First-principles data

crystal & symmetry & case & method & remark & result \\
\hline
α-vanadium pentoxide & Pmmn, #59 & substitutional manganese on the vanadium site, substituted fraction x = 1/8 & HSE06 hybrid DFT & - & calculated energy of the lowest unoccupied state relative to the highest occupied state 2.835 eV; cell spin magnetic moment 2 Bohr magnetons; maximum local spin moment 2.276 Bohr magnetons \\
BaPdTe & P63/mmc, #194 & substitutional yttrium on the barium site, substituted fraction x = 1/8 & r2SCAN meta-GGA & - & calculated energy of the lowest unoccupied state relative to the highest occupied state 0.000 eV \\
Ca4IrO6 & R-3c & Ge substituting for O, 1 in 24 & r2SCAN0 & - & calculated energy of the lowest unoccupied state relative to the highest occupied state 1.943 eV; cell spin magnetic moment 2 Bohr magnetons; maximum local spin moment 0.574 Bohr magnetons \\
SnGe5 & P3m1, #156 & neutral tin on the germanium site (site 5 of 10), 48 atoms/cell & DFT (PBEsol) & - & calculated energy of the lowest unoccupied state relative to the highest occupied state 0.000 eV \\
In6N4PAs & P3m1 & neutral As-on-In antisite (site 5 of 6), 36-atom cell & HSE06 hybrid DFT & - & calculated energy of the lowest unoccupied state relative to the highest occupied state 0.000 eV; maximum local spin moment 0.000 Bohr magnetons \\
copper metasilicate & Pmma, #51 & substitutional tin on the silicon site, Sn doping level: 12.5% & GAM & not the ground state & calculated energy of the lowest unoccupied state relative to the highest occupied state 0.111 eV \\
NaCr5Se8 & C2/m, #12 & neutral selenium-site vacancy (site 1 of 4), 28 atoms/cell & N12-SX & - & calculated energy of the lowest unoccupied state relative to the highest occupied state 0.464 eV; cell spin magnetic moment 30 Bohr magnetons; maximum local spin moment 3.238 Bohr magnetons \\
In3GaAs4 & P-4m2, #115 & - & DFT-LDA & - & calculated energy of the lowest unoccupied state relative to the highest occupied state 0.000 eV \\
TaNb4V2N7 & P-6m2, #187 & substitutional carbon on the nitrogen site (site 2 of 4), C doping level: 14.3% & WC & - & calculated energy of the lowest unoccupied state relative to the highest occupied state 0.000 eV \\
Mo5S7SeTe2 & - & substitutional iodine on the tellurium site (site 2 of 2) in a sheet, I doping level: 16.7% & HISS & - & calculated energy of the lowest unoccupied state relative to the highest occupied state 1.095 eV; cell spin magnetic moment 1 Bohr magnetons; maximum local spin moment 0.701 Bohr magnetons \\
KCuTe & P63/mmc, #194 & neutral native tellurium interstitial, 24 atoms/cell & HSE06 hybrid DFT & - & calculated energy of the lowest unoccupied state relative to the highest occupied state 0.899 eV \\
Hf3Sn2S3Se7 & P3m1, #156 & substitutional antimony on the sulfur site (site 2 of 3), substituted fraction x = 1/9 & DFT (PBEsol) & - & calculated energy of the lowest unoccupied state relative to the highest occupied state 0.000 eV \\
tetragonal lanthanum vanadate & I41/amd, #141 & substitutional gold on the vanadium site, substituted fraction x = 1/6 & DFT (PBEsol) & - & calculated energy of the lowest unoccupied state relative to the highest occupied state 0.139 eV \\
Ti2Pd2InSb & Fdd2, #43 & neutral titanium on the palladium site, 24 atoms/cell & DFT (PBEsol) & doubtful: the moment doesn't fit the electron count, so bands are partly filled on this k-mesh & calculated energy of the lowest unoccupied state relative to the highest occupied state 0.000 eV \\
Ga2S2Te & I41md, #109 & substitutional tungsten on the gallium site, substituted fraction x = 1/16 & DFT (PBEsol) & - & calculated energy of the lowest unoccupied state relative to the highest occupied state 0.124 eV \\
MgZnSi2P4 & I-4, #82 & substitutional gold on the zinc site, substituted fraction x = 1/5 & r2SCAN0 & - & calculated energy of the lowest unoccupied state relative to the highest occupied state 1.179 eV; cell spin magnetic moment 1 Bohr magnetons; maximum local spin moment 0.187 Bohr magnetons \\
strontium zirconium selenide & Pnma, #62 & substitutional chlorine on the selenium site (next to 3 Zr), substituted fraction x = 1/24 & DFT (PBEsol) & - & calculated energy of the lowest unoccupied state relative to the highest occupied state 0.000 eV \\
Fr2NaRhF6 & Fm-3m, #225 & substitutional sulfur on the fluorine site, substituted fraction x = 1/18 & HISS & - & calculated energy of the lowest unoccupied state relative to the highest occupied state 0.000 eV \\
CuZnP2O7 & C2, #5 & substitutional nitrogen on the oxygen site (site 1 of 4), substituted fraction x = 1/28 & HSE06 hybrid DFT & - & calculated energy of the lowest unoccupied state relative to the highest occupied state 2.030 eV; cell spin magnetic moment 5 Bohr magnetons; maximum local spin moment 0.818 Bohr magnetons \\
rhombohedral antimony telluride & - & substitutional copper on the antimony site, Cu doping level: 25% & HSE06 hybrid DFT & - & calculated energy of the lowest unoccupied state relative to the highest occupied state 0.000 eV \\
CsKCdPb & Ama2, #40 & substitutional indium on the lead site, substituted fraction x = 1/8 & DFT (PBEsol) & - & calculated energy of the lowest unoccupied state relative to the highest occupied state 0.094 eV \\
Zn2In2S5 & R3m, #160 & substitutional bromine on the sulfur site (next to 1 Zn), substituted fraction x = 1/20 & rVV10 & - & calculated energy of the lowest unoccupied state relative to the highest occupied state 0.000 eV \\
InGaAsSb & Pmm2 & neutral As-on-Ga antisite (site 1 of 3), 24-atom cell & HSE06 hybrid DFT & - & calculated energy of the lowest unoccupied state relative to the highest occupied state 0.000 eV \\
In7GaTe3Se5 & P3m1 & P substituting for Se (site 2 of 5), 1 in 15 & PBEsol+D3 & - & calculated energy of the lowest unoccupied state relative to the highest occupied state 0.000 eV \\
Ga7AlAs7Sb & R3m, #160 & - & mBEEF & - & calculated energy of the lowest unoccupied state relative to the highest occupied state 0.033 eV \\
Sr3Al2As4 & C2/c, #15 & substitutional nickel on the aluminum site, substituted fraction x = 1/8 & HSE06 hybrid DFT & - & calculated energy of the lowest unoccupied state relative to the highest occupied state 0.416 eV; cell spin magnetic moment 1 Bohr magnetons; maximum local spin moment 1.218 Bohr magnetons \\
SnGe11Si2 & Cm, #8 & neutral silicon-site vacancy (site 1 of 2), 42 atoms/cell & r2SCANh & doubtful: the moment doesn't fit the electron count, so bands are partly filled on this k-mesh & calculated energy of the lowest unoccupied state relative to the highest occupied state 0.000 eV; cell spin magnetic moment 1 Bohr magnetons; maximum local spin moment 0.125 Bohr magnetons \\
tantalum arsenide & I41md, #109 & - & r2SCAN+D3(BJ)-ATM & - & calculated energy of the lowest unoccupied state relative to the highest occupied state 0.000 eV \\
delafossite copper gallium oxide & - & substitutional molybdenum on the copper site, Mo doping level: 25% & OFR2 & - & calculated energy of the lowest unoccupied state relative to the highest occupied state 0.000 eV \\
graphite (carbon) & P63/mmc, #194 & substitutional chlorine impurity (site 2 of 2), Cl doping level: 2.78% & HSE06 hybrid DFT & - & calculated energy of the lowest unoccupied state relative to the highest occupied state 0.000 eV \\
stannite Cu2HgSnSe4 & I-42m, #121 & substitutional vanadium on the tin site, substituted fraction x = 1/5 & DFT (PBEsol) & - & calculated energy of the lowest unoccupied state relative to the highest occupied state 0.000 eV \\
WMoS2Te2 & P-3m1, #164 & substitutional bromine on the tellurium site (site 2 of 2), Br doping level: 25% & rVV10 & - & calculated energy of the lowest unoccupied state relative to the highest occupied state 0.000 eV \\